First-principles data

Formula  Symmetry  Functional  Result
CaZnTi2O6  C2/c, no. 15  DFT (r2SCAN)  first-neighbor distance r(Ti–O) 1.79 angstrom; first-neighbor distance r(Zn–O) 1.92 angstrom; first-neighbor distance r(Ca–O) 2.39 angstrom
Mg4MnB10  P6/mmm  DFT (r2SCAN)  distance between nearest boron atoms 1.76 angstrom; first-neighbor distance r(Mn–B) 2.34 angstrom; first-neighbor distance r(Mg–B) 2.47 angstrom
K2USb2S6  C2/m  r²SCAN+rVV10  first-neighbor distance r(U–S) 2.68 angstrom; first-neighbor distance r(Sb–S) 2.70 angstrom; first-neighbor distance r(K–S) 3.18 angstrom
K3Bi2V3O12  C2/c, no. 15  DFT (r2SCAN)  first-neighbor distance r(V–O) 1.67 angstrom; first-neighbor distance r(Bi–O) 2.19 angstrom; first-neighbor distance r(K–O) 2.68 angstrom
Sc5Cu4Ga  P4/mmm, no. 123  DFT (r2SCAN)  first-neighbor distance r(Sc–Cu) 2.79 angstrom; first-neighbor distance r(Sc–Ga) 2.89 angstrom
Ag2GaS3  Cc, no. 9  DFT (r2SCAN)  first-neighbor distance r(Ga–S) 2.26 angstrom; first-neighbor distance r(Ag–S) 2.46 angstrom
Ca2Rh4Ga3Sn  P-4m2, no. 115  DFT (r2SCAN)  first-neighbor distance r(Rh–Ga) 2.46 angstrom; first-neighbor distance r(Rh–Sn) 2.57 angstrom; first-neighbor distance r(Ca–Rh) 3.16 angstrom
SrMn2CrF8  Cmmm, no. 65  r²SCAN+U  first-neighbor distance r(Cr–F) 2.02 angstrom; first-neighbor distance r(Mn–F) 2.11 angstrom; first-neighbor distance r(Sr–F) 2.38 angstrom